According to HSE06 hybrid DFT, a Ta vacancy in a stack of monoclinic HfO2(001) between TaN(001) electrodes (electrode surface layer at interface 1, local coordination 4×N + 1×O, areal concentration 7.5×10¹³ cm⁻²) (remark: one site in one model; includes another atom's leaving its site; another form of the defect shifts it differently; includes a wider rearrangement of the stack; only its sign was checked against measurements) has a change in electron barrier height, ΔΦ_B,n (positive = higher EWF) of -0.19 eV. At the HSE06-D3(BJ)//r2SCAN+rVV10 level, the reaction Cr* + Al(CH3)3(g) → [1 Al in Cr's place]* + Cr(CH3)3(g) at a top Cr atom (originally bonded to 5 O) on pristine Cr2O3(01-12) surface (1.32 nm² supercell) (remark: not checked against measurements) shows an energy of reaction for the conversion of 0.28 eV.